Simulation summary

When the (10-10) surface plane of Mn3Sn [P6_3/mmc] (9.3 Å thick film) is calculated with r²SCAN (remark: doubtful), the surface energy γ is 1.01 J/m².
When the (110) surface plane of Ti3WNi2 [P4/mmm] (6.6 Å thick film) is calculated with EAM (force field), the surface energy γ is 1.75 J/m².
When the (100) surface plane of SrAg2GaGe [I4mm] (4.5 Å thick film) is calculated with PBEsol+D3(BJ) (remark: doubtful: it includes the strain energy of another functional's geometry), the surface energy γ is 1.31 J/m².
When the (100) surface of RhAl8 [I4/mmm] (16.8 Å film) is calculated with SCAN+rVV10 (remark: doubtful: it includes the strain energy of another functional's geometry), the surface energy γ is 1.29 J/m².